DFT results

Compound & Space group & Case & Theory & Remark & Volume [Å³ per atom] \\
\hline
B$_2$NAs & P$\bar{4}$m2, No. 115 & -0.5% isotropic strain within the (110) plane & MACE-MPA-0+D3(BJ) (machine-learned potential) & doubtful: it relaxed to a cell whose proportions differ from the given one's by over 8% & 9.4 \\
ordered Ge$_{0.25}$Si$_{0.75}$ & P3m1, No. 156 & -1.5% isotropic strain within the (0001) plane & r²SCAN & - & 20.2 \\